Relaxed structures from a DFT study of the reaction O-Cu(acac)* + H2O → O-Cu(OH)* + Hacac (co-reactant's ligand exchange; following O-H* + Cu(acac)2 → O-Cu(acac)* + Hacac; the grafted Cu is bonded to one O of the surface) on α-cristobalite SiO2(101) with 4.9 single silanols per nm²

They can include metastable forms and reference structures, such as a clean host or a free molecule. Learned potentials proposed many of the starting structures, and made any amorphous part.

A slab (C5CuH24O67Si32, net moment 1 μB), relaxed in r2SCAN+rVV10 with the first 40 atoms held:
129
Lattice="12.8567 0 0 -2.0524 12.6918 0 0 0 25" pbc="T T F"
H 7.08 2.814 6
H 3.353 5.987 6
H -0.375 9.16 6
H 8.755 12.333 6
H 1.73 0.184 6.474
H 10.859 3.357 6.474
H 7.132 6.53 6.474
H 3.405 9.703 6.474
O 5.86 1.102 7.332
O 2.133 4.275 7.332
O 11.262 7.448 7.332
O 7.535 10.621 7.332
Si 6.589 2.542 7.355
Si 2.862 5.715 7.355
Si -0.866 8.888 7.355
Si 8.264 12.061 7.355
Si 2.254 0.294 7.843
O 9.266 0.518 7.774
Si 11.383 3.467 7.843
O 5.539 3.691 7.774
Si 7.656 6.64 7.843
O 1.812 6.864 7.774
Si 3.929 9.813 7.843
O 10.942 10.037 7.774
O 0 2.816 7.898
O 9.129 5.989 7.898
O 5.402 9.162 7.898
O 1.675 12.335 7.898
Si 5.232 0.017 8.345
O 2.383 1.84 8.29
Si 1.505 3.19 8.345
O 11.512 5.013 8.29
Si 10.634 6.363 8.345
O 7.785 8.186 8.29
Si 6.907 9.536 8.345
O 4.058 11.358 8.29
O 7.806 2.577 8.414
O 4.078 5.75 8.414
O 0.351 8.923 8.414
O 9.48 12.096 8.414
Si 9.109 1.722 8.847
O 10.407 2.68 8.863
Si 5.378 4.891 8.851
O 6.678 5.85 8.864
Si 1.65 8.068 8.851
O 2.957 9.016 8.865
Si 10.778 11.237 8.855
O -0.775 12.191 8.863
O 5.24 0.633 9.838
O 1.536 3.85 9.812
O 10.661 7.009 9.822
O 6.909 10.163 9.832
O 8.946 1.15 10.349
O 5.2 4.303 10.346
O 10.556 10.668 10.349
O 1.452 7.501 10.353
O 0.111 2.149 11.21
Si 0.867 3.58 11.248
O 9.144 5.39 11.223
Si 4.594 0.389 11.301
Si 9.976 6.78 11.257
O 5.461 8.551 11.326
Si 6.264 9.959 11.292
O 1.785 11.655 11.304
O 3.583 1.608 11.635
O -0.181 4.765 11.577
O 8.983 8.004 11.592
O 5.269 11.187 11.62
Si 9.441 1.411 11.869
Si 5.661 4.519 11.882
Si 1.903 7.683 11.893
Si 11.08 10.862 11.874
O -0.315 10.228 12.046
O 3.384 7.083 12.148
O 10.898 0.792 12.152
O 9.554 2.985 12.208
O 7.134 3.918 12.163
O 5.772 6.092 12.234
O -1.654 12.426 12.256
O 5.784 0.449 12.405
Si 12.46 1.127 12.37
O 2.025 3.617 12.371
Si 8.679 4.331 12.361
O 11.127 6.751 12.394
Si 4.929 7.456 12.395
O 2.006 9.226 12.361
O 7.442 9.987 12.397
Si 1.196 10.663 12.469
Si -0.412 5.874 12.734
Si 5.084 12.33 12.748
O 8.373 0.677 12.833
Si 3.332 2.743 12.766
O 4.613 3.743 12.836
O 0.864 6.864 12.83
Si 8.756 9.115 12.75
O 10.033 10.096 12.85
O -0.138 1.83 13.819
O 8.918 4.993 13.834
O 5.109 8.047 13.912
O 1.357 11.285 13.907
H 0.774 1.776 14.146
H 9.836 4.971 14.144
O -0.763 5.13 14.141
O 2.953 2.094 14.196
H 6.017 8.25 14.179
O 8.391 8.377 14.159
H 2.385 9.068 14.185
O 4.966 11.579 14.189
H -0.408 4.241 14.265
H 8.739 7.49 14.296
H 3.541 1.412 14.592
H 6.091 2.666 14.722
H 3.714 8.929 14.931
H 5.284 12.078 14.953
O 2.793 9.226 15.054
Cu 2.627 11.208 15.28
O 4.719 0.456 15.468
C 5.792 2.538 15.767
H 4.822 3.025 15.872
C 5.672 1.074 16.057
H 6.526 3.024 16.405
O 3.687 10.953 16.843
C 6.595 0.468 16.918
C 4.479 11.816 17.326
H 7.337 1.102 17.382
H 6.151 10.652 17.919
C 5.417 11.314 18.385
H 5.941 12.12 18.893
H 4.859 10.717 19.105

A slab (C5CuH24O67Si32, net moment 1 μB), relaxed in r2SCAN+rVV10 with the first 40 atoms held:
129
Lattice="12.8567 0 0 -2.0524 12.6918 0 0 0 25" pbc="T T F"
H 7.08 2.814 6
H 3.353 5.987 6
H -0.375 9.16 6
H 8.755 12.333 6
H 1.73 0.184 6.474
H 10.859 3.357 6.474
H 7.132 6.53 6.474
H 3.405 9.703 6.474
O 5.86 1.102 7.332
O 2.133 4.275 7.332
O 11.262 7.448 7.332
O 7.535 10.621 7.332
Si 6.589 2.542 7.355
Si 2.862 5.715 7.355
Si -0.866 8.888 7.355
Si 8.264 12.061 7.355
Si 2.254 0.294 7.843
O 9.266 0.518 7.774
Si 11.383 3.467 7.843
O 5.539 3.691 7.774
Si 7.656 6.64 7.843
O 1.812 6.864 7.774
Si 3.929 9.813 7.843
O 10.942 10.037 7.774
O 0 2.816 7.898
O 9.129 5.989 7.898
O 5.402 9.162 7.898
O 1.675 12.335 7.898
Si 5.232 0.017 8.345
O 2.383 1.84 8.29
Si 1.505 3.19 8.345
O 11.512 5.013 8.29
Si 10.634 6.363 8.345
O 7.785 8.186 8.29
Si 6.907 9.536 8.345
O 4.058 11.358 8.29
O 7.806 2.577 8.414
O 4.078 5.75 8.414
O 0.351 8.923 8.414
O 9.48 12.096 8.414
Si 9.104 1.719 8.852
O 10.407 2.673 8.865
Si 5.381 4.895 8.851
O 6.681 5.852 8.862
Si 1.65 8.067 8.857
O 2.955 9.02 8.862
Si 10.777 11.236 8.85
O -0.776 12.19 8.865
O 5.216 0.631 9.842
O 1.525 3.818 9.828
O 10.659 7.005 9.825
O 6.976 10.185 9.813
O 8.884 1.151 10.348
O 10.553 10.642 10.335
O 5.221 4.339 10.359
O 1.467 7.517 10.366
O 5.449 8.555 11.191
Si 6.266 9.951 11.23
Si 4.573 0.447 11.314
O 0.053 2.205 11.298
Si 0.865 3.603 11.282
O 9.224 5.342 11.256
Si 9.998 6.766 11.27
O 1.702 11.746 11.37
O 5.264 11.181 11.512
O -0.142 4.834 11.581
O 8.97 7.968 11.602
O 3.623 1.702 11.66
Si 9.399 1.343 11.872
Si 5.687 4.589 11.89
Si 1.93 7.745 11.904
Si 11.051 10.859 11.859
O 10.865 0.714 12.056
O -0.35 10.211 12.076
O 7.149 3.968 12.184
O 5.811 6.165 12.238
O 3.408 7.137 12.15
O -1.671 12.424 12.217
O 9.51 2.906 12.265
Si 4.953 7.526 12.347
O 2.04 9.304 12.301
O 5.78 0.442 12.403
Si 12.403 1.108 12.386
O 2.027 3.654 12.4
Si 8.71 4.301 12.392
O 11.151 6.795 12.405
O 7.397 9.947 12.389
Si 1.162 10.664 12.464
Si -0.374 5.935 12.744
Si 8.73 9.097 12.738
Si 5.043 12.253 12.7
O 8.359 0.561 12.844
Si 3.363 2.833 12.803
O 0.886 6.942 12.85
O 9.991 10.104 12.836
O 4.626 3.855 12.85
O 5.204 8.252 13.795
O -0.256 1.715 13.868
O 8.967 4.963 13.863
O 1.24 11.254 13.95
H 6.115 8.197 14.121
H 5.015 10.479 14.073
O 4.773 11.416 14.084
H 9.889 4.944 14.159
O -0.723 5.191 14.153
O 8.383 8.376 14.163
O 3.087 2.213 14.257
H -0.279 4.354 14.336
H 8.753 7.497 14.305
H 0.301 1.154 14.461
H 3.788 1.676 14.671
H -0.164 12.193 14.716
H 6.657 2.674 14.836
Cu 2.553 11.522 15.18
O -0.877 12.561 15.276
O 4.994 0.673 15.372
H -1.454 11.809 15.441
C 6.298 2.555 15.863
H 5.396 3.165 15.95
C 5.962 1.115 16.086
H 7.06 2.913 16.551
O 3.508 10.965 16.651
C 6.68 0.341 16.996
C 4.38 11.679 17.249
H 7.471 0.821 17.552
H 5.773 10.181 17.798
C 5.178 10.954 18.289
H 5.838 11.62 18.839
H 4.501 10.447 18.977

A slab (C5CuH24O67Si32, net moment 1 μB), relaxed in r2SCAN+rVV10 with the first 40 atoms held:
129
Lattice="12.8567 0 0 -2.0524 12.6918 0 0 0 25" pbc="T T F"
H 7.08 2.814 6
H 3.353 5.987 6
H -0.375 9.16 6
H 8.755 12.333 6
H 1.73 0.184 6.474
H 10.859 3.357 6.474
H 7.132 6.53 6.474
H 3.405 9.703 6.474
O 5.86 1.102 7.332
O 2.133 4.275 7.332
O 11.262 7.448 7.332
O 7.535 10.621 7.332
Si 6.589 2.542 7.355
Si 2.862 5.715 7.355
Si -0.866 8.888 7.355
Si 8.264 12.061 7.355
Si 2.254 0.294 7.843
O 9.266 0.518 7.774
Si 11.383 3.467 7.843
O 5.539 3.691 7.774
Si 7.656 6.64 7.843
O 1.812 6.864 7.774
Si 3.929 9.813 7.843
O 10.942 10.037 7.774
O 0 2.816 7.898
O 9.129 5.989 7.898
O 5.402 9.162 7.898
O 1.675 12.335 7.898
Si 5.232 0.017 8.345
O 2.383 1.84 8.29
Si 1.505 3.19 8.345
O 11.512 5.013 8.29
Si 10.634 6.363 8.345
O 7.785 8.186 8.29
Si 6.907 9.536 8.345
O 4.058 11.358 8.29
O 7.806 2.577 8.414
O 4.078 5.75 8.414
O 0.351 8.923 8.414
O 9.48 12.096 8.414
Si 9.109 1.721 8.848
O 10.407 2.68 8.864
Si 5.378 4.892 8.852
O 6.679 5.85 8.864
Si 1.647 8.066 8.853
O 2.957 9.012 8.864
Si 10.78 11.237 8.854
O -0.777 12.194 8.863
O 5.242 0.637 9.837
O 1.533 3.848 9.814
O 10.656 7.007 9.823
O 6.922 10.165 9.832
O 8.946 1.147 10.35
O 1.423 7.492 10.345
O 10.572 10.66 10.347
O 5.204 4.316 10.354
O 0.102 2.158 11.217
O 9.152 5.38 11.23
Si 4.588 0.387 11.296
Si 0.864 3.586 11.25
Si 9.975 6.776 11.26
O 5.468 8.534 11.29
Si 6.267 9.945 11.284
O 1.767 11.664 11.29
O 3.59 1.616 11.634
O -0.176 4.777 11.583
O 8.976 7.994 11.601
O 5.263 11.165 11.616
Si 9.439 1.398 11.871
Si 5.66 4.528 11.891
Si 1.898 7.698 11.879
Si 11.095 10.856 11.872
O 3.37 7.043 12.073
O -0.305 10.215 12.066
O 10.898 0.783 12.155
O 9.542 2.97 12.221
O 7.132 3.926 12.178
O -1.644 12.426 12.241
O 5.768 6.099 12.262
Si 4.896 7.451 12.348
O 2.058 9.242 12.288
O 5.781 0.435 12.401
Si 12.461 1.121 12.368
O 2.023 3.619 12.373
Si 8.682 4.326 12.37
O 11.126 6.755 12.397
O 7.427 9.961 12.409
Si 1.222 10.64 12.457
Si -0.404 5.893 12.735
Si 5.078 12.311 12.739
O 8.373 0.65 12.831
Si 3.331 2.748 12.763
O 4.61 3.749 12.842
O 0.862 6.891 12.831
Si 8.761 9.111 12.757
O 10.028 10.106 12.838
O -0.137 1.81 13.825
O 8.929 4.987 13.843
O 4.979 8.094 13.857
O 1.383 11.298 13.882
H 0.78 1.765 14.139
H 9.852 4.983 14.137
O -0.75 5.148 14.146
H 5.843 8.424 14.138
O 2.954 2.097 14.195
O 8.432 8.389 14.18
O 4.95 11.557 14.185
H -0.391 4.26 14.266
H 8.738 7.483 14.294
H 3.533 1.4 14.571
H 3.498 8.881 14.558
H 6.142 2.607 14.687
H 5.302 12.044 14.941
O 2.791 9.168 15.176
Cu 2.606 11.184 15.259
O 4.721 0.439 15.453
C 5.832 2.502 15.731
H 4.871 3.01 15.817
C 5.676 1.046 16.041
H 3.154 8.966 16.048
H 6.571 2.982 16.368
C 6.578 0.431 16.925
O 3.606 10.944 16.876
C 4.427 11.792 17.349
H 7.332 1.054 17.385
H 5.988 10.506 17.994
C 5.342 11.277 18.421
H 5.958 12.061 18.854
H 4.748 10.802 19.202

A slab (C5CuH24O67Si32, net moment 1 μB), relaxed in r2SCAN+rVV10 with the first 40 atoms held:
129
Lattice="12.8567 0 0 -2.0524 12.6918 0 0 0 25" pbc="T T F"
H 7.08 2.814 6
H 3.353 5.987 6
H -0.375 9.16 6
H 8.755 12.333 6
H 1.73 0.184 6.474
H 10.859 3.357 6.474
H 7.132 6.53 6.474
H 3.405 9.703 6.474
O 5.86 1.102 7.332
O 2.133 4.275 7.332
O 11.262 7.448 7.332
O 7.535 10.621 7.332
Si 6.589 2.542 7.355
Si 2.862 5.715 7.355
Si -0.866 8.888 7.355
Si 8.264 12.061 7.355
Si 2.254 0.294 7.843
O 9.266 0.518 7.774
Si 11.383 3.467 7.843
O 5.539 3.691 7.774
Si 7.656 6.64 7.843
O 1.812 6.864 7.774
Si 3.929 9.813 7.843
O 10.942 10.037 7.774
O 0 2.816 7.898
O 9.129 5.989 7.898
O 5.402 9.162 7.898
O 1.675 12.335 7.898
Si 5.232 0.017 8.345
O 2.383 1.84 8.29
Si 1.505 3.19 8.345
O 11.512 5.013 8.29
Si 10.634 6.363 8.345
O 7.785 8.186 8.29
Si 6.907 9.536 8.345
O 4.058 11.358 8.29
O 7.806 2.577 8.414
O 4.078 5.75 8.414
O 0.351 8.923 8.414
O 9.48 12.096 8.414
Si 9.109 1.721 8.847
O 10.407 2.68 8.863
Si 5.378 4.891 8.851
O 6.678 5.85 8.864
Si 1.65 8.068 8.851
O 2.957 9.016 8.865
Si 10.778 11.237 8.855
O -0.775 12.191 8.864
O 5.241 0.635 9.837
O 1.535 3.851 9.812
O 10.659 7.009 9.822
O 6.908 10.164 9.831
O 8.948 1.145 10.347
O 5.201 4.302 10.346
O 10.557 10.666 10.348
O 1.454 7.502 10.354
O 0.104 2.158 11.213
Si 0.865 3.586 11.248
O 9.14 5.398 11.23
Si 4.592 0.393 11.299
Si 9.973 6.786 11.258
O 5.462 8.554 11.327
Si 6.262 9.963 11.292
O 1.782 11.659 11.302
O 3.582 1.612 11.631
O -0.18 4.775 11.576
O 8.984 8.013 11.593
O 5.265 11.19 11.62
Si 9.442 1.411 11.866
Si 5.661 4.519 11.883
Si 1.904 7.687 11.894
Si 11.081 10.866 11.871
O -0.314 10.23 12.047
O 10.898 0.791 12.157
O 9.555 2.986 12.196
O 7.134 3.919 12.167
O 5.771 6.093 12.232
O 3.384 7.088 12.151
O -1.65 12.431 12.245
O 5.781 0.453 12.405
Si 12.46 1.13 12.37
O 2.024 3.621 12.371
Si 8.68 4.33 12.363
O 11.126 6.758 12.395
Si 4.931 7.457 12.396
O 2.009 9.231 12.359
O 7.441 9.995 12.396
Si 1.196 10.667 12.468
Si -0.412 5.883 12.734
Si 8.755 9.125 12.75
Si 5.082 12.335 12.747
O 8.372 0.68 12.831
Si 3.33 2.746 12.764
O 4.612 3.744 12.836
O 0.864 6.872 12.831
O 10.033 10.105 12.85
O -0.134 1.823 13.823
O 8.925 4.979 13.841
O 5.116 8.047 13.913
O 1.36 11.288 13.905
H 0.781 1.773 14.142
H 9.845 4.962 14.143
O -0.765 5.139 14.141
O 2.949 2.094 14.192
H 6.025 8.245 14.179
O 8.385 8.393 14.16
H 2.398 9.078 14.173
O 4.96 11.588 14.191
H -0.394 4.259 14.277
H 8.765 7.522 14.321
H 3.536 1.411 14.589
H 6.019 2.704 14.763
H 3.725 8.938 14.922
H 5.304 12.075 14.95
O 2.804 9.234 15.044
Cu 2.63 11.213 15.278
O 4.707 0.459 15.472
C 5.742 2.554 15.811
H 4.768 3.027 15.943
C 5.641 1.085 16.081
H 6.481 3.038 16.445
O 3.683 10.959 16.844
C 6.559 0.484 16.952
C 4.453 11.83 17.348
H 7.285 1.124 17.432
H 6.017 10.561 18.029
C 5.362 11.335 18.435
H 5.965 12.13 18.867
H 4.76 10.864 19.214

A slab (C5CuH22O66Si32, net moment 1 μB), relaxed in r2SCAN+rVV10 with the first 40 atoms held:
126
Lattice="12.8567 0 0 -2.0524 12.6918 0 0 0 25" pbc="T T F"
H 7.08 2.814 6
H 3.353 5.987 6
H -0.375 9.16 6
H 8.755 12.333 6
H 1.73 0.184 6.474
H 10.859 3.357 6.474
H 7.132 6.53 6.474
H 3.405 9.703 6.474
O 5.86 1.102 7.332
O 2.133 4.275 7.332
O 11.262 7.448 7.332
O 7.535 10.621 7.332
Si 6.589 2.542 7.355
Si 2.862 5.715 7.355
Si -0.866 8.888 7.355
Si 8.264 12.061 7.355
Si 2.254 0.294 7.843
O 9.266 0.518 7.774
Si 11.383 3.467 7.843
O 5.539 3.691 7.774
Si 7.656 6.64 7.843
O 1.812 6.864 7.774
Si 3.929 9.813 7.843
O 10.942 10.037 7.774
O 0 2.816 7.898
O 9.129 5.989 7.898
O 5.402 9.162 7.898
O 1.675 12.335 7.898
Si 5.232 0.017 8.345
O 2.383 1.84 8.29
Si 1.505 3.19 8.345
O 11.512 5.013 8.29
Si 10.634 6.363 8.345
O 7.785 8.186 8.29
Si 6.907 9.536 8.345
O 4.058 11.358 8.29
O 7.806 2.577 8.414
O 4.078 5.75 8.414
O 0.351 8.923 8.414
O 9.48 12.096 8.414
Si 9.101 1.718 8.846
O 10.409 2.669 8.866
Si 5.378 4.895 8.851
O 6.682 5.845 8.866
Si 1.649 8.069 8.862
O 2.959 9.013 8.861
Si 10.775 11.238 8.851
O -0.777 12.193 8.865
O 5.293 0.633 9.839
O 1.546 3.801 9.839
O 10.644 6.987 9.836
O 6.978 10.157 9.823
O 8.866 1.134 10.331
O 10.531 10.678 10.342
O 5.178 4.337 10.356
O 1.443 7.549 10.38
O 1.817 11.587 11.19
Si 4.636 0.306 11.275
O 0.077 2.146 11.265
Si 0.89 3.545 11.284
O 9.25 5.308 11.29
Si 10.012 6.739 11.299
O 5.507 8.499 11.253
Si 6.313 9.905 11.26
O 5.301 11.129 11.54
O 3.606 1.515 11.618
O -0.104 4.76 11.635
O 8.989 7.93 11.669
Si 9.382 1.31 11.85
Si 5.68 4.524 11.884
Si 1.933 7.739 11.918
Si 11.08 10.841 11.856
O 10.85 0.653 12.003
O -0.31 10.203 11.959
O 7.147 3.893 12.088
O 3.41 7.102 12.082
Si 12.372 1.068 12.329
O 9.522 2.867 12.253
O 5.759 6.073 12.328
O -1.674 12.403 12.288
O 5.764 0.312 12.447
O 2.058 3.5 12.41
Si 8.692 4.249 12.386
O 11.193 6.74 12.404
Si 4.95 7.471 12.382
O 2.033 9.273 12.404
O 7.457 9.917 12.397
Si 1.186 10.67 12.399
Si 3.408 2.672 12.706
Si 5.077 12.178 12.749
O 8.362 0.533 12.834
O 4.644 3.697 12.824
Si -0.34 5.891 12.773
Si 8.788 9.082 12.8
O 10.063 10.069 12.846
O 0.919 6.894 12.861
O 12.511 1.817 13.783
O 1.191 11.479 13.752
O 8.817 4.857 13.884
O 5.221 8.104 13.859
H 5.089 9.056 13.972
O 3.242 1.872 14.148
O 4.98 11.318 14.121
H -0.443 4.203 14.216
O -0.627 5.149 14.196
H 9.685 5.158 14.176
O 8.617 8.459 14.284
H 7.793 7.987 14.442
H 12.299 1.285 14.554
H 4.171 11.359 14.667
H 3.16 2.398 14.953
Cu 1.652 12.69 15.029
O 2.956 11.552 15.854
O 3.544 1.106 16.553
H 5.295 10.775 16.797
C 3.375 11.632 17.059
H 4.042 9.624 17.218
C 4.418 10.626 17.432
C 4.1 0.922 17.688
C 2.934 12.578 17.987
H 4.116 2.921 18.396
H 4.708 10.699 18.477
C 3.76 1.944 18.73
H 2.676 2.015 18.83
H 3.345 12.537 18.985
H 4.204 1.712 19.695

A slab (C5CuH22O66Si32, net moment 1 μB), relaxed in r2SCAN+rVV10 with the first 40 atoms held:
126
Lattice="12.8567 0 0 -2.0524 12.6918 0 0 0 25" pbc="T T F"
H 7.08 2.814 6
H 3.353 5.987 6
H -0.375 9.16 6
H 8.755 12.333 6
H 1.73 0.184 6.474
H 10.859 3.357 6.474
H 7.132 6.53 6.474
H 3.405 9.703 6.474
O 5.86 1.102 7.332
O 2.133 4.275 7.332
O 11.262 7.448 7.332
O 7.535 10.621 7.332
Si 6.589 2.542 7.355
Si 2.862 5.715 7.355
Si -0.866 8.888 7.355
Si 8.264 12.061 7.355
Si 2.254 0.294 7.843
O 9.266 0.518 7.774
Si 11.383 3.467 7.843
O 5.539 3.691 7.774
Si 7.656 6.64 7.843
O 1.812 6.864 7.774
Si 3.929 9.813 7.843
O 10.942 10.037 7.774
O 0 2.816 7.898
O 9.129 5.989 7.898
O 5.402 9.162 7.898
O 1.675 12.335 7.898
Si 5.232 0.017 8.345
O 2.383 1.84 8.29
Si 1.505 3.19 8.345
O 11.512 5.013 8.29
Si 10.634 6.363 8.345
O 7.785 8.186 8.29
Si 6.907 9.536 8.345
O 4.058 11.358 8.29
O 7.806 2.577 8.414
O 4.078 5.75 8.414
O 0.351 8.923 8.414
O 9.48 12.096 8.414
Si 9.107 1.719 8.854
O 10.407 2.677 8.865
Si 5.379 4.895 8.853
O 6.681 5.849 8.863
Si 1.65 8.065 8.855
O 2.953 9.02 8.862
Si 10.777 11.237 8.853
O -0.776 12.192 8.864
O 5.212 0.632 9.842
O 1.52 3.845 9.815
O 10.651 7.006 9.824
O 6.959 10.183 9.816
O 10.553 10.661 10.343
O 8.932 1.149 10.358
O 5.209 4.337 10.361
O 1.464 7.487 10.352
O 0.076 2.181 11.241
O 5.431 8.563 11.208
Si 6.251 9.96 11.237
Si 4.568 0.442 11.313
Si 0.841 3.609 11.252
O 9.175 5.37 11.253
Si 9.972 6.782 11.262
O 1.703 11.743 11.376
O 5.256 11.196 11.524
O 3.607 1.698 11.65
O -0.191 4.811 11.572
O 8.957 7.994 11.588
Si 9.404 1.374 11.892
Si 5.663 4.588 11.896
Si 1.918 7.725 11.891
Si 11.056 10.863 11.872
O -0.348 10.213 12.072
O 10.876 0.78 12.166
O 7.122 3.965 12.201
O 5.792 6.161 12.243
O 3.395 7.118 12.154
O -1.67 12.432 12.236
O 9.495 2.944 12.256
O 2.031 9.284 12.261
O 5.774 0.463 12.403
Si 12.435 1.129 12.379
O 1.998 3.662 12.376
Si 8.679 4.326 12.393
O 11.126 6.796 12.397
Si 4.936 7.525 12.357
O 7.385 9.964 12.391
Si 1.168 10.649 12.47
Si -0.405 5.928 12.729
Si 8.719 9.113 12.737
Si 5.038 12.276 12.708
O 8.351 0.59 12.842
Si 3.329 2.834 12.775
O 0.868 6.917 12.828
O 9.983 10.112 12.833
O 4.595 3.846 12.855
O -0.161 1.8 13.842
O 5.187 8.239 13.81
O 8.939 4.989 13.864
O 1.278 11.197 13.955
O -0.757 5.187 14.141
H 6.101 8.195 14.127
H 5.008 10.522 14.105
O 4.779 11.462 14.104
H 0.754 1.761 14.16
O 2.968 2.203 14.219
H 9.864 4.98 14.153
O 8.362 8.379 14.151
H -0.356 4.325 14.296
H 8.754 7.513 14.307
H 3.654 1.658 14.657
H 6.555 2.751 14.805
Cu 2.518 11.564 15.198
O 4.901 0.73 15.375
C 6.178 2.646 15.827
H 5.264 3.24 15.883
C 5.869 1.204 16.073
H 6.919 3.032 16.521
O 3.482 11.055 16.686
C 6.611 0.459 16.985
C 4.342 11.796 17.264
H 7.398 0.965 17.524
H 5.682 10.266 17.862
C 5.159 11.109 18.316
H 5.877 11.778 18.782
H 4.492 10.699 19.077

A slab (CuH16O65Si32, net moment 1 μB), relaxed in r2SCAN+rVV10 with the first 40 atoms held:
114
Lattice="12.8567 0 0 -2.0524 12.6918 0 0 0 25" pbc="T T F"
H 7.08 2.814 6
H 3.353 5.987 6
H -0.375 9.16 6
H 8.755 12.333 6
H 1.73 0.184 6.474
H 10.859 3.357 6.474
H 7.132 6.53 6.474
H 3.405 9.703 6.474
O 5.86 1.102 7.332
O 2.133 4.275 7.332
O 11.262 7.448 7.332
O 7.535 10.621 7.332
Si 6.589 2.542 7.355
Si 2.862 5.715 7.355
Si -0.866 8.888 7.355
Si 8.264 12.061 7.355
Si 2.254 0.294 7.843
O 9.266 0.518 7.774
Si 11.383 3.467 7.843
O 5.539 3.691 7.774
Si 7.656 6.64 7.843
O 1.812 6.864 7.774
Si 3.929 9.813 7.843
O 10.942 10.037 7.774
O 0 2.816 7.898
O 9.129 5.989 7.898
O 5.402 9.162 7.898
O 1.675 12.335 7.898
Si 5.232 0.017 8.345
O 2.383 1.84 8.29
Si 1.505 3.19 8.345
O 11.512 5.013 8.29
Si 10.634 6.363 8.345
O 7.785 8.186 8.29
Si 6.907 9.536 8.345
O 4.058 11.358 8.29
O 7.806 2.577 8.414
O 4.078 5.75 8.414
O 0.351 8.923 8.414
O 9.48 12.096 8.414
Si 9.107 1.719 8.852
O 10.407 2.675 8.866
Si 5.379 4.895 8.852
O 6.681 5.851 8.862
Si 1.649 8.062 8.851
O 2.951 9.021 8.863
Si 10.78 11.236 8.854
O -0.776 12.193 8.864
O 5.219 0.658 9.828
O 1.526 3.822 9.829
O 10.657 7.011 9.82
O 6.923 10.198 9.818
O 1.462 7.445 10.33
O 10.58 10.654 10.347
O 8.923 1.144 10.357
O 5.211 4.337 10.358
O 9.213 5.35 11.241
O 5.46 8.534 11.212
Si 4.539 0.458 11.275
O 0.075 2.172 11.265
Si 0.861 3.59 11.277
Si 9.992 6.77 11.263
Si 6.263 9.935 11.259
O 1.714 11.738 11.322
O 3.577 1.694 11.64
O -0.159 4.803 11.598
O 8.968 7.973 11.597
O 5.237 11.138 11.627
Si 9.42 1.366 11.884
Si 5.686 4.572 11.89
Si 1.942 7.696 11.857
Si 11.081 10.851 11.878
O 10.879 0.745 12.144
O 3.415 7.08 12.114
O -0.318 10.214 12.098
O 7.15 3.947 12.155
O 2.075 9.267 12.157
O -1.655 12.42 12.243
O 9.52 2.928 12.259
O 5.818 6.142 12.257
O 5.754 0.489 12.369
Si 12.435 1.107 12.388
O 2.006 3.623 12.416
Si 8.7 4.314 12.384
O 11.152 6.794 12.39
Si 4.948 7.496 12.357
O 7.419 9.958 12.385
Si 1.22 10.621 12.421
Si -0.379 5.934 12.74
Si 8.743 9.096 12.745
Si 5.022 12.316 12.696
O 8.355 0.582 12.839
Si 3.357 2.816 12.807
O 4.623 3.825 12.843
O 0.894 6.926 12.823
O 10.013 10.088 12.832
O 8.944 4.985 13.848
O 5.152 8.224 13.807
O -0.2 1.756 13.864
O 1.458 11.135 13.906
H 0.687 1.677 14.238
O 3.091 2.155 14.248
H 9.856 4.956 14.17
O -0.74 5.229 14.165
H 6.048 8.172 14.169
O 8.376 8.382 14.162
O 4.607 11.64 14.167
H 4.776 10.692 14.27
H -0.267 4.425 14.401
H 8.781 7.53 14.354
Cu 2.662 12.244 14.632
H 3.865 1.899 14.827
O 5.023 1.032 15.6
H 5.927 1.344 15.689
